Calculated properties

formula, space group, theory, hole effective mass mh* harmonically averaged over directions [m0]
CsPt2Te3, R-3m, DFT-r2SCAN, 0.789